Computed values

gaseous Nb(iPr)F4⁻, doublet, anion of: tetrafluoro(isopropyl)niobium / ωB97X-D3(BJ) / zero-point energy 2.724 eV
hydroxylated α-cristobalite SiO2(101) (single silanols, 4.9 OH/nm²), gain peak (mostly the antisymmetric C-H stretch of CH3 bonded to C) in the infrared difference spectrum (after less before, reacting groups only, field normal to the surface, 20 cm-1 line width) of the step O-HfCl3* + tBuOH → O-HfCl2(OtBu)* + HCl (earlier: HfCl4 binds at O-H and loses Cl as HCl), A_cell = 1.6 nm² / r2SCAN+rVV10 (remark: not checked against measurements; the product may have lower forms) / infrared intensity gained (per cell, as that of one line of the same height) 18 km/mol
Mo(CO)2(NO)(a) → Mo(CO)2(a) + NO(a) on the molybdenum (110) surface / rev-vdW-DF2 (remark: this method missed its lab check; the barrier may be far too high, as the path may not begin at the reactant's lowest pose; no saddle, as the path falls straight to the products) / energy of the proposed path's top above the adsorbed reactant 0.65 eV
wurtzite GaN (P63mc), Mn_Ga–Ca_Ga pair, charge -1, spin 2, about Cs symmetry, nucleus: Ga with 4 N at 1.90 to 1.96 Å, 3.29 Å from the atom with the most spin, mean of 2 alike / DD-PBE0 on HSE06 geometries / quadrupole coupling eQVzz/h of ⁶⁹Ga -11.1 MHz / net spin on the atom (in its Voronoi cell) 0.007 electrons
isolated slab with 8 metal-atom layers built from bulk ferroelectric Pca21 HfO2 in the (011) orientation, polar direction c, strained -3% along both in-plane directions, compensating ions added per 35 Å² cell: 1 OH⁻ on the positive side, 1 H⁺ on the negative side / HSE06 on r2SCAN+rVV10 geometries (remark: not checked against measurements; the bare film is only metastable; it may have no barrier to the lower form; only metastable) / energy change from the bare film (per pair of charges put on the faces, taking up H2O, negative if favorable) -4.215 eV
aqueous-phase hydrolysis of the Al-O linkage by H3O⁺ in the AlF2(H2O)-OAl(OH)2(H2O) cluster representing Al2O3, 1 M etchant, +3 explicit H2O, hydrolytic cleavage / ωB97M-V/SMD//B3LYP-D4 (remark: this method missed its lab check; includes the metal's uptake of water; the metal may hold too few waters; forms with a further bridge, which can be much lower, were left out) / Gibbs energy of the reactant complex relative to the separated reactants (25 °C) -51.1 kJ/mol / Gibbs energy of the transition state relative to the separated reactants (Al-O breaks, 25 °C) -8.9 kJ/mol / Gibbs energy of the product complex relative to the separated reactants (25 °C) -34.5 kJ/mol
a free-standing (011) film of 8 cation layers cut from polar orthorhombic (Pca21) ZrO2, polar axis c, at -1.5% biaxial strain, bare / LDA on r2SCAN+rVV10 geometries (remark: not checked against measurements) / energy of the equally strained crystal that it was cut from relative to the bulk monoclinic (P21/c) phase without strain 34.3 meV per cation
rhombohedral LaAlO3 (R-3c), Mg on Al's site, net spin 2 μB at charge +1 and 1 μB at charge 0 / HSE06 / mass-weighted displacement ΔQ between the charge states (+1/0) 2.73 amu^½ Å / largest displacement of an atom between the charge states (+1/0) 0.18 Å
gas-phase dissociative ionization e⁻ + MnCp(CO)(PH3) → MnCp(PH3)⁺ + CO + 2 e⁻ / B2GP-PLYP-D3(BJ)//ωB97X-D3(BJ) (remark: not checked against measurements; a ground state's spin is unsure; spin-contaminated) / thermochemical threshold energy at 0 K 6.03 eV
bare CoSi2(111), ending in a Si-Co-Si trilayer, ordered monolayer of the thiol C10H5F17S (R-SH → RS* + ½ H2, R = 1H,1H,2H,2H-perfluorodecyl), coverage 2.73 molecules nm⁻², 1 per surface cell / optB88-vdW on rev-vdW-DF2 geometries (remark: not checked against measurements) / reaction energy per molecule (from the uncoated surface and the gas, negative if favourable) -2.42 eV
Mn at the coincidence interface of Rh(111) with N-terminated TiN(111), one solute atom per 1.00 nm², matched at 16:13 surface cells, rotated by 13.9°, TiN strained by -0.4% and -0.4% / r2SCAN (remark: this method missed its lab check; an idealized interface, with no sites tried inside the TiN; the host has moments that may be an artifact) / Rice-Wang change in the work of separation per solute atom (negative if embrittling) (solute on the Rh fracture surface) 0.36 eV / change in the work of separation per area (solute on the Rh fracture surface) 0.06 J/m²
hydroxylated anatase TiO2(001), with 4.7 terminal OH per nm², surface O atom (bonded to O and 2 Ti; 1.3 Å below the adsorbate-free surface's top heavy atom) beside reacted F2 (split into 2 × F (on Ti)), coverage 0.78 per nm² / r2SCAN on r2SCAN+rVV10 geometries (remark: the real surface's full reconstruction is left out; other products may be lower) / Bader charge of O (ground state) -0.66 e
Cl-modified Si(100) (10.2 Cl nm⁻² added to the bare p(2×2) buckled-dimer reconstruction), one impact of a neutral 25 eV Kr atom, incident along the surface normal, on a trajectory passing 1.55 Å from the Cl atom 0.7 Å below the top and 1.81 Å from the Cl atom 1.9 Å below the top, substrate at 0 K, depth measured down from the topmost host atom, negative above it / r2SCAN molecular dynamics (remark: one trajectory, not a mean) / depth of the projectile (at 1.3 fs) -2.83 Å / depth of the projectile (at 9.8 fs) -2.19 Å / depth of the projectile (at 18.4 fs) -1.54 Å / depth of the projectile (at 27.2 fs) -0.89 Å / depth of the projectile (at 34.7 fs) -0.38 Å / depth of the projectile (at 36.7 fs) -0.25 Å
beta-Ga2O3 (C2/m), In on Ga's site next to Zn on Ga's site, charge -1, on the Ga site with 6 O at 1.94 to 2.07 Å, atom: In with 6 O at 2.09 to 2.21 Å, part of the defect / r2SCAN ΔSCF (remark: such values missed their lab check, which had only other elements) / core-level In 3d binding-energy shift (relative to In on Ga's site at charge 0) -0.45 eV / initial-state part of the In 3d shift (relative to In on Ga's site at charge 0) -0.45 eV / final-state (screening) part of the In 3d shift (relative to In on Ga's site at charge 0) 0.00 eV
alpha-quartz GeO2, Pd_Ge defect / r2SCAN / Bader charge of the Pd atom (defect charge +4) 1.40 e / Bader charge of the Pd atom (defect charge +3) 1.27 e / Bader charge of the Pd atom (defect charge +1) 1.57 e / Bader charge of the Pd atom (defect charge 0) 1.42 e / Bader charge of the Pd atom (defect charge -1) 1.29 e / Bader charge of the Pd atom (defect charge -2) 0.90 e
reaction Al(CH3CH(CH2)CH3)3* → Al(CH3CH(CH2)CH3)2* + CH3CH(CH2)CH3* on Al/Cu-terminated η2-CuAl(001) (axes b < c < a) / r2SCAN+rVV10//rev-vdW-DF2 (remark: the same calculation in rev-vdW-DF2 missed its lab check) / energy of the transition state relative to the gas-phase reactant -1.46 eV
uncovered Cu(111) substrate, one impact of a neutral 50 eV Ar atom, impact at 30° to the surface normal on a slab at 0 K, incoming line at perpendicular distances of 0.53 and 1.92 Å from two uppermost Cu atoms, depth positive below the highest host atom and negative above / r2SCAN molecular dynamics (remark: one trajectory, not a mean) / distance from the projectile to its nearest atom (at 0.8 fs) 3.98 Å / distance from the projectile to its nearest atom (at 5 fs) 3.45 Å / distance from the projectile to its nearest atom (at 9.2 fs) 2.98 Å / distance from the projectile to its nearest atom (at 13.4 fs) 2.58 Å / distance from the projectile to its nearest atom (at 17.6 fs) 2.05 Å / distance from the projectile to its nearest atom (at 22.1 fs) 1.46 Å
model 2 of the a-SiO2/a-InGaZnO4 interface with a nearby O vacancy and added N, 1.2 Å deep in a-InGaZnO4, measured from interface 1 / HISS (remark: one site in one model; shallow levels aren't counted; the defect moves or rebonds away from this site; includes a wider rearrangement of the stack; a more oxidized form may be more stable; its depth differs with its charge) / stable charge with the Fermi level at the VBM of amorphous InGaZnO4 5 e
InGaZnO4 (P2/m), O_i–O_i pair, cation-ordered structure, total magnetic moment 1 μB for q = +1 and 0 μB for q = 0 / DD-r2SCAN (remark: one charge is never the lowest (negative U); the pair isn't bound at some charges; one vibration describes it poorly; the carrier changes its orbital on the way; from an extrapolated curve; such barriers missed their lab check, and real ones can be far lower) / classical capture barrier from the configuration-coordinate curves (hole capture at charge 0) 0.00 eV
near-interface hydrogen interstitial in HfO2/SiO2/strained Si0.75Ge0.25(001) (lattice-matched in plane to Si), 0.1 Å into the Si0.75Ge0.25 from interface 1, the upper (001) face of Si0.75Ge0.25 against SiO2, bonded to 1 Ge + 1 Si at charge +1, bonded to 1 Si at charge -1 / HISS (remark: one site in one model; the same calculation in HSE06 missed its lab check) / transition level above valence band of Si0.75Ge0.25 (+1/0) 0.60 eV / transition level above valence band of Si0.75Ge0.25 (0/-1) 1.01 eV
inward diffusion of P at the Al/Ir-terminated IrAl(110) surface, 2.0 P atoms/nm², from its most stable site on the surface to that 2.15 to 4.3 Å deep / RPBE on rescaled rev-vdW-DF2 geometries (remark: not checked against measurements; a whole plane shifted sideways, so it may depend on the slab's size; a lower route may have been missed; the saddle leads to a state with a displaced host atom) / overall barrier (without zero-point energy) 5.90 eV
Ge4SeS3 (P-1), Zr on Ge's site, an ordered alloy, on the 2i site with 2 S + 1 Se neighbours at a mean 2.48 Å / r2SCAN+rVV10 / distance from the Zr atom to its nearest neighbour, S (charge +2) 2.59 Å / displacement of the Zr atom from the lattice site (charge +2) 0.46 Å / distance from the Zr atom to its nearest neighbour, S (charge +1) 2.61 Å / displacement of the Zr atom from the lattice site (charge +1) 0.42 Å
amorphous In-Ga-Zn oxide (In:Ga:Zn = 4:1:1), O atom (bonded to 2 In, 1 Ga and 1 Zn at 1.86 to 2.39 Å), defect-free, quenched sample 7 / LAK on r2SCAN geometries (remark: such values missed their lab check; a learned potential made the glass) / quadrupole coupling C_Q of ¹⁷O 3.34 MHz
Ir(111) (clean surface), ordered monolayer of the sulfonic acid C8H18O3S (R-SO3H → RSO3* + ½ H2, R = octyl), coverage 3.93 molecules nm⁻², 1 per surface cell / rev-vdW-DF2 (remark: this kind of calculation missed its lab check; such changes were mostly too negative) / change in work function on coating -0.39 eV
Sn_1 on Os(0001) / transition-state theory on PBEsol with r2SCAN+rVV10's prefactor (remark: the same calculation in r2SCAN+rVV10 missed its lab check on barriers) / rate per path of hopping in the easiest direction (25 °C) 1.4e+10 s⁻¹ / rate per path of hopping in the easiest direction (100 °C) 3.6e+10 s⁻¹
bare Al(111), ordered monolayer of the phosphonic acid C11H26NO3P (R-PO(OH)2 → RPO3H* + ½ H2, R = 11-aminoundecyl), 4.15 molecules per nm², 2 per cell / optB88-vdW on rev-vdW-DF2 geometries (remark: not checked against measurements; noisy by about 0.05 eV) / work function of the uncoated surface 4.21 eV
reactant-side complex (gas-phase protolysis, AlH(CH3)2 + CH3SH → Al(CH3S)(CH3)2 + H2), spin multiplicity 1 / ωB97M-V//ωB97X-D3(BJ) (remark: not checked against measurements) / enthalpy at 298 K relative to the separated reactants -60.2 kJ/mol
4H-SiC, V_C–F_C pair, both on k sites of C, spin moment 1 μB in charge state 0 and 0 μB in charge state -1 / DD-r2SCAN / mass-weighted displacement ΔQ between the charge states (0/-1) 4.92 amu^½ Å / largest displacement of an atom between the charge states (0/-1) 0.82 Å
anosovite-type Ta3N5, Pt_i defect, with the chemical potential of platinum at -0.46 eV with respect to the elemental reference phase / r2SCAN with HSE06 band edges (remark: a lower state may be missing; not checked against measurements) / formation energy with Fermi level at valence band top (charge +4) -0.91 eV / formation energy with Fermi level at valence band top (charge +3) -0.40 eV / formation energy with Fermi level at valence band top (charge +2) -0.70 eV / formation energy with Fermi level at valence band top (charge +1) 0.98 eV / formation energy with Fermi level at valence band top (charge 0) 2.15 eV / formation energy with Fermi level in mid gap 1.57 eV
an antiparallel bilayer of GaSe-type AlSe in AbbA AccA stacking, sites lettered from the bottom, anions in capitals / rev-vdW-DF2 (remark: not checked against measurements; sensitive to the choice of valence shells) / energy relative to AbbA BaaB stacking 62.81 meV per unit cell / interlayer spacing between the facing atomic planes 3.858 Å
Al4Sb3As (P-43m), Ru_Al defect, chemically ordered alloy, growth conditions giving the lowest formation energy, Δμ(Ru) = -1.3 eV, Δμ(Al) = -0.48 eV with respect to elemental Ru and Al / r2SCAN+rVV10 with HSE06 band edges (remark: not checked against measurements) / formation energy with Fermi level at valence band top (charge +1) 2.70 eV / formation energy with Fermi level at valence band top (charge 0) 3.28 eV / formation energy with Fermi level at valence band top (charge -1) 4.49 eV / formation energy with Fermi level at valence band top (charge -2) 6.19 eV / formation energy with Fermi level in mid gap 3.28 eV
β-Mo2N, clean (001) surface, ordered monolayer of the carboxylic acid C5H10O2 (R-COOH → RCOO* + ½ H2, R = butyl), coverage 5.54 molecules nm⁻², 1 per surface cell / optB88-vdW on rev-vdW-DF2 geometries (remark: not checked against measurements; r2SCAN+rVV10's magnetism here may be an artefact; noisy by about 0.05 eV) / work function of the uncoated surface 4.15 eV